Relaxed structures from a DFT study of interstitial C near the interface of SiO2 on 4H-SiC(1-100)

They can include metastable forms and reference structures, such as a clean host or a free molecule. Learned potentials proposed many of the starting structures, and made any amorphous part.

A periodic cell (C161H8O138Si224, charge -1, net moment 1 μB), relaxed in HSE06:
531
Lattice="12.3112 10.0772 0 -12.3112 10.0772 0 -0.1149 0.7693 25.09" pbc="T T T"
C -7.706 7.191 0.144
Si -4.682 5.164 0.208
Si 4.54 5.302 0.19
C -4.541 7.07 0.195
C 4.604 7.21 0.222
H -9.278 10.043 0.178
H 3.039 10.041 0.212
Si 4.522 15.358 0.182
C 1.468 17.27 0.22
Si 1.484 5.306 0.336
C 1.49 7.194 0.27
Si 1.461 15.38 0.314
C -1.623 17.123 0.339
Si -1.56 5.151 0.384
C -1.566 7.041 0.389
Si -1.601 15.231 0.36
C 7.643 7.276 0.537
C -6.223 14.658 0.989
Si 3.031 2.803 1.136
Si -9.267 7.769 1.114
Si -6.148 7.771 1.051
Si -6.225 12.779 1.127
Si 3.012 12.879 1.139
C -3.189 14.621 1.1
C 6.07 14.661 1.064
Si -0.014 2.662 1.177
C -3.157 4.549 1.156
C -0.006 4.548 1.197
C 3.037 4.692 1.201
Si -3.098 7.761 1.209
Si -0.031 7.768 1.206
Si 3.055 7.777 1.167
Si 6.105 7.813 1.223
Si 9.187 7.832 1.225
C -9.27 9.637 1.199
C -6.146 9.649 1.17
C -0.081 9.645 1.219
C 3.034 9.647 1.237
C -3.12 9.652 1.201
Si -0.031 12.74 1.171
Si -3.131 12.789 1.229
Si 6.088 12.773 1.164
C -0.026 14.628 1.177
C 3.021 14.771 1.187
Si -0.067 17.843 1.165
C -0.082 19.727 1.212
Si -3.123 2.703 1.252
C 6.125 9.705 1.255
C 9.214 9.724 1.251
C 1.532 2.096 2.039
Si -10.813 10.279 2.047
Si -7.72 10.288 2.024
C -7.762 12.186 2.012
C 1.515 12.179 2.045
C 4.529 12.211 2.03
C -1.556 2.11 2.099
Si -4.652 10.275 2.095
Si -1.594 10.274 2.112
Si 1.489 10.286 2.064
Si 4.569 10.316 2.075
Si 7.658 10.293 2.132
Si 10.735 10.298 2.133
C -4.687 12.168 2.063
C -1.576 12.166 2.085
C 7.63 12.188 2.093
Si 6.12 5.249 2.837
Si -6.206 5.226 2.883
Si -3.133 5.221 2.934
C -6.166 7.123 2.854
Si -3.157 15.324 2.869
Si -0.044 15.292 2.946
Si 3.034 15.342 2.95
C -0.037 17.193 2.936
C 3.046 17.229 2.91
Si -0.028 5.212 2.966
Si 3.046 5.265 2.962
C -3.108 7.116 2.96
C -0.032 7.112 2.965
C 6.088 7.141 2.978
C 3.039 7.152 2.956
C -3.094 17.219 2.979
Si 1.513 2.717 3.822
C -4.673 4.608 3.815
C -1.585 4.606 3.834
C 4.592 4.612 3.799
Si -4.653 7.745 3.814
Si -1.57 7.743 3.848
Si 7.656 7.749 3.835
Si -7.714 7.762 3.777
Si 1.503 7.76 3.845
C -10.813 9.646 3.828
C -7.719 9.649 3.807
C 1.488 9.649 3.844
Si -7.741 12.802 3.797
Si -4.667 12.804 3.817
Si -1.581 12.802 3.835
Si 1.5 12.8 3.823
Si 4.557 12.806 3.813
Si 7.647 12.798 3.845
C -4.674 14.692 3.787
C -1.602 14.687 3.805
C 1.501 14.689 3.843
C 4.576 14.695 3.813
Si 1.503 17.835 3.815
Si -1.567 2.721 3.852
C 1.51 4.606 3.855
Si 4.571 7.769 3.852
C -4.649 9.632 3.852
C -1.583 9.631 3.868
C 7.663 9.642 3.882
C 10.742 9.639 3.88
C 4.572 9.662 3.85
Si -1.567 17.824 3.851
Si -0.029 0.197 4.734
C -0.027 2.094 4.722
Si -9.265 10.272 4.698
Si -6.191 10.277 4.706
Si -3.116 10.273 4.736
Si -0.042 10.276 4.732
Si 3.031 10.279 4.723
Si 6.114 10.277 4.728
Si 9.203 10.271 4.749
C -9.267 12.167 4.703
C -6.201 12.169 4.689
C -3.122 12.17 4.715
C -0.042 12.173 4.716
C 3.029 12.175 4.712
C 6.103 12.173 4.701
C 9.199 12.171 4.729
Si -4.658 5.237 5.591
Si -1.578 5.237 5.606
Si 1.502 5.235 5.625
Si 4.586 5.237 5.58
C -7.719 7.135 5.569
C -4.65 7.128 5.593
C -1.572 7.126 5.62
C 1.501 7.13 5.628
C 4.574 7.133 5.623
C 7.665 7.129 5.612
Si -4.658 15.316 5.572
Si -1.584 15.315 5.584
Si 1.497 15.315 5.614
Si 4.581 15.317 5.584
C -1.563 17.204 5.624
C 1.506 17.209 5.604
Si -0.037 2.716 6.489
Si 3.039 2.713 6.47
C -3.112 4.604 6.487
C -0.048 4.605 6.506
C 3.05 4.603 6.498
Si -9.259 7.751 6.476
Si -6.185 7.756 6.468
Si -3.111 7.754 6.492
Si -0.039 7.752 6.511
Si 3.043 7.75 6.51
Si 6.127 7.752 6.487
C -9.268 9.64 6.48
C -6.185 9.642 6.479
C -3.105 9.642 6.506
C -0.04 9.64 6.507
C 3.033 9.641 6.5
C 6.124 9.641 6.498
C 9.212 9.641 6.518
Si -6.191 12.792 6.453
Si -3.111 12.794 6.485
Si -0.045 12.796 6.483
Si 3.032 12.794 6.476
Si 6.116 12.791 6.463
Si 9.205 12.792 6.496
C -6.194 14.679 6.462
C -3.114 14.682 6.476
C -0.052 14.684 6.494
C 3.045 14.685 6.495
C 6.113 14.679 6.467
Si -3.105 17.828 6.498
Si -0.033 17.827 6.506
C -0.03 19.716 6.508
C -7.726 12.162 7.324
C -4.654 12.165 7.35
C 4.579 12.163 7.328
C -1.564 2.095 7.4
C 1.494 2.086 7.36
Si -10.806 10.27 7.377
Si -7.726 10.268 7.35
Si -4.646 10.273 7.367
Si -1.569 10.276 7.397
Si 1.495 10.272 7.384
Si 4.58 10.267 7.362
Si 7.668 10.27 7.377
Si 10.75 10.273 7.401
C -1.57 12.174 7.394
C 1.485 12.166 7.36
C 7.658 12.164 7.355
C -6.172 7.123 8.238
Si -6.191 15.308 8.228
Si 6.117 15.308 8.23
Si -3.107 5.235 8.262
Si -0.054 5.232 8.284
Si 3.05 5.228 8.283
C -3.105 7.128 8.268
C -0.044 7.124 8.295
C 3.051 7.122 8.291
C 6.141 7.122 8.256
Si -3.106 15.311 8.254
Si -0.055 15.309 8.275
Si 3.049 15.307 8.277
C -3.101 17.204 8.274
C -0.038 17.201 8.292
C 3.058 17.201 8.266
Si 1.484 2.701 9.125
C -4.66 4.599 9.092
Si -7.693 7.737 9.134
Si 4.618 7.735 9.149
Si -4.641 7.754 9.143
C -7.718 9.621 9.117
C -4.634 9.639 9.14
C 4.591 9.619 9.128
C 7.68 9.637 9.149
Si -7.721 12.787 9.073
Si -4.651 12.79 9.114
Si 1.48 12.78 9.124
Si 4.587 12.786 9.076
Si 7.66 12.789 9.117
C -4.658 14.677 9.091
C 1.485 14.67 9.143
Si -1.562 2.717 9.184
C -1.588 4.609 9.211
C 1.485 4.591 9.15
C 4.606 4.598 9.165
Si 1.505 7.747 9.163
Si -1.586 7.754 9.182
Si 7.674 7.751 9.154
C -10.811 9.634 9.157
C -1.559 9.643 9.177
C 1.494 9.633 9.163
C 10.757 9.641 9.181
Si -1.565 12.795 9.18
C -1.588 14.687 9.206
C 4.604 14.676 9.162
Si -1.581 17.829 9.184
Si 1.511 17.824 9.151
C -9.261 12.127 9.906
C 3.046 12.126 9.906
Si -9.252 10.23 10.004
Si 3.055 10.229 10.009
Si -6.185 10.268 9.985
Si -3.099 10.279 10.041
Si 6.127 10.266 9.991
Si 9.216 10.276 10.046
C -6.205 12.15 9.95
C 6.105 12.149 9.951
C -3.12 12.16 10.014
C 9.193 12.159 10.016
C -0.017 2.1 10.107
Si -0.027 10.273 10.087
C -0.02 12.177 10.104
Si -0.023 20.35 10.086
Si -4.664 5.236 10.835
Si -4.662 15.312 10.835
Si 1.48 5.236 10.915
C -7.646 7.115 10.918
C -4.633 7.136 10.925
C 1.514 7.127 10.939
C 4.666 7.114 10.934
C 7.681 7.134 10.937
Si 1.482 15.313 10.906
C 1.518 17.204 10.929
Si 4.648 5.22 10.973
Si -1.597 5.258 11.014
C -1.602 7.152 10.987
Si -1.596 15.334 11.01
Si 4.647 15.298 10.968
C -1.601 17.228 10.992
Si -9.277 12.777 11.601
Si 3.032 12.775 11.6
C 3.033 4.587 11.736
Si -6.244 12.752 11.7
Si 6.066 12.752 11.699
C 3.034 14.663 11.729
C -3.193 4.564 11.774
Si 3.109 7.695 11.773
Si -6.137 7.805 11.818
Si -0.035 7.761 11.809
Si 6.177 7.805 11.831
C -9.235 9.569 11.786
C 3.074 9.568 11.791
C -6.173 9.678 11.752
C -3.091 9.697 11.831
C 6.139 9.679 11.757
C 9.224 9.697 11.838
Si -3.104 12.761 11.784
Si 9.208 12.763 11.783
C -6.103 14.624 11.844
C -3.192 14.64 11.775
C 6.207 14.626 11.843
Si -0.031 17.837 11.806
Si 3.112 17.773 11.763
Si -0.014 2.751 11.919
C -0.048 4.648 11.923
Si -3.138 7.821 11.857
C -0.017 9.626 11.887
Si -0.015 12.827 11.916
C -0.043 14.722 11.911
Si -3.136 17.898 11.871
C -0.017 19.702 11.887
C 1.615 2.051 12.647
Si -7.719 10.28 12.639
Si 4.593 10.28 12.641
C 1.613 12.127 12.648
C -7.797 12.169 12.577
C -4.709 12.194 12.627
C 4.513 12.169 12.575
C 7.602 12.197 12.623
C -1.577 2.088 12.708
Si -10.737 10.221 12.687
Si 1.574 10.219 12.694
Si -4.663 10.327 12.665
Si 7.649 10.331 12.665
C -1.578 12.162 12.707
Si -1.55 10.29 12.787
Si 10.765 10.293 12.793
O -3.615 4.936 13.128
O -3.616 15.019 13.127
O 3.28 6.922 13.225
O 3.292 16.998 13.212
O -0.087 7.097 13.307
O -0.079 17.168 13.303
Si 2.987 5.333 13.439
O -5.924 7.495 13.443
Si 2.995 15.41 13.429
O 6.39 7.508 13.459
O -3.335 7.557 13.483
Si -5.156 14.52 13.501
Si 7.156 14.517 13.499
O -3.336 17.646 13.502
Si 0.079 5.504 13.608
Si 0.09 15.573 13.592
H -1.645 2.48 13.732
H -1.647 12.555 13.73
O 2.122 2.527 13.927
O 2.121 12.609 13.925
O -4.996 12.91 13.862
O 7.312 12.908 13.861
H -7.676 9.83 14.044
H 4.635 9.833 14.048
Si -8.549 12.854 14.11
Si 3.762 12.855 14.107
O 1.562 5.249 14.179
O -10.562 9.72 14.22
O -4.7 9.709 14.177
O 1.757 9.715 14.226
O 7.613 9.728 14.181
O 1.571 15.329 14.171
O 3.996 4.4 14.313
Si -4.648 8.08 14.313
Si 7.663 8.101 14.332
O 4.003 14.477 14.306
O -1.483 9.818 14.358
O 10.836 9.843 14.373
O -5.667 5.112 14.837
O -0.913 5.083 14.809
O -0.9 15.116 14.777
O -5.678 15.191 14.835
O -8.112 12.15 15.469
O 4.196 12.149 15.466
Si 1.794 8.987 15.668
O 2.814 17.801 15.721
Si 1.783 19.061 15.655
O 2.816 7.721 15.759
O -4.629 7.771 15.899
O 7.67 7.82 15.924
O 0.266 8.513 15.944
Si -1.105 9.38 15.876
O 0.257 18.584 15.936
Si -1.103 19.473 15.891
Si -0.944 14.722 16.342
O -1.214 3.042 16.4
Si -0.935 4.635 16.36
O -7.205 6.391 16.442
O -1.271 13.141 16.444
Si -6.186 15.218 16.364
Si 6.13 15.214 16.362
O 5.095 6.387 16.459
O -2.315 8.599 16.575
O -2.333 18.73 16.595
Si -8.296 7.507 16.801
Si 4.019 7.511 16.841
O -10.005 10.06 16.76
O 2.315 10.066 16.77
O -0.805 10.66 16.795
O 11.548 10.652 16.832
Si -8.085 12.892 16.907
Si 4.219 12.894 16.902
O -6.795 13.834 16.938
O 5.506 13.839 16.933
O -2.152 15.516 17.03
O 2.992 3.836 17.105
O 0.484 4.89 17.134
O -2.155 5.35 17.115
O -7.657 9.003 17.054
O 4.663 9.009 17.073
O 2.983 13.914 17.095
O 0.475 14.967 17.12
O -4.856 5.213 17.231
Si -3.762 8.268 17.211
Si 8.537 8.314 17.242
O -4.856 15.322 17.22
Si -0.563 2.009 17.46
Si -0.586 12.078 17.452
O 0.986 2.392 17.714
Si -8.683 10.116 17.708
Si 3.637 10.124 17.722
O 0.968 12.461 17.66
Si 1.57 3.899 17.844
Si 1.554 13.962 17.823
O -4.487 9.541 17.942
O -8.098 11.616 17.909
O 4.217 11.627 17.911
Si -3.494 5.45 18.012
O 7.822 9.576 18.011
Si -3.472 15.559 17.962
O 3.317 7.102 18.245
O 3.291 17.161 18.19
O -3.598 7.063 18.316
O -3.591 17.162 18.319
O -1.236 2.179 18.91
O -1.212 12.193 18.923
O -3.35 14.343 19.037
O -3.444 4.291 19.159
O -9.04 9.551 19.186
O 3.28 9.582 19.204
O 1.845 4.315 19.375
O 1.82 14.343 19.365
Si -8.844 7.972 19.534
Si -4.23 10.118 19.463
Si 3.438 8.006 19.59
O -2.655 9.727 19.603
O 9.702 9.779 19.597
Si 8.104 10.12 19.55
O -4.377 11.77 19.655
O 7.936 11.781 19.841
O -7.334 7.725 20.023
O -0.243 18.333 20.055
O 4.924 7.757 20.151
Si -3.738 13.228 20.186
O -0.52 8.175 20.341
Si 8.587 13.262 20.347
Si -0.976 2.159 20.511
O 2.184 7.619 20.51
O 7.158 9.191 20.538
O -5.209 9.262 20.48
Si -1.011 12.229 20.529
O 2.328 17.598 20.555
Si -1.391 19.395 20.558
Si -1.577 9.353 20.744
Si 1.245 4.349 20.876
Si 1.221 14.418 20.864
O 0.224 3.106 21.012
O 0.457 5.761 21.047
O 11.649 10.713 20.97
O -2.422 12.813 21.042
O 0.176 13.196 21.031
O 0.467 15.856 20.994
Si 0.783 17.449 20.986
O -2.358 2.748 21.101
Si 0.697 7.364 21.082
Si -6.137 8.027 21.057
Si 6.191 7.979 21.148
O -0.747 10.717 21.051
O -4.624 14.11 21.213
O 6.906 6.53 21.334
O -5.335 6.635 21.282
O 7.834 14.212 21.47
O -2.187 18.63 21.689
O -2.569 8.925 21.937
O 2.455 4.16 21.962
O 2.434 14.219 21.953
Si -4.518 15.467 22.121
Si -4.469 5.603 22.197
O -3.025 16.185 22.254
O -3.038 6.393 22.381
O -6.87 8.322 22.462
O 5.465 8.325 22.543
O 0.648 18.036 22.477
O 0.666 7.912 22.588
Si -2.755 17.698 22.826
Si -2.907 7.869 23.08
O -9.382 9.001 23.135
O 2.957 8.984 23.179
O 8.095 8.187 23.268
Si 2.745 4.538 23.511
Si 2.734 14.589 23.503
Si -7.836 8.918 23.594
O -4.928 14.969 23.611
Si 1.389 18.885 23.625
O -4.972 5.439 23.739
Si 1.426 8.805 23.682
Si 4.5 8.918 23.67
O -11.572 10.312 23.695
O 0.77 10.309 23.716
O -7.31 10.464 23.725
O 4.072 5.472 23.763
O 4.992 10.479 23.785
O 4.087 15.493 23.765
O 1.446 5.43 23.928
O -4.293 8.218 23.904
O -1.815 10.928 23.915
O 10.473 10.924 23.92
O -4.656 10.966 23.886
O 7.645 10.957 23.946
O 1.452 15.51 23.904
H -1.614 15.559 24.05
O -1.694 18.096 24.004
H -1.623 5.498 24.066
O -1.649 8.109 24.073
C 7.62 7.467 24.348
Si -0.349 1.042 24.587
O 2.865 3.29 24.58
Si -0.331 11.115 24.591
Si -6.135 11.182 24.566
Si 6.169 11.179 24.633
Si -3.235 11.277 24.626
O 2.842 13.351 24.584
Si 9.068 11.289 24.66
O -0.113 2.66 24.788
O -0.102 12.732 24.788
O -6.387 12.773 24.762
O 5.955 12.796 24.785
O -3.207 12.887 24.836
O 9.09 12.916 24.84
Si -4.804 15.89 25.015
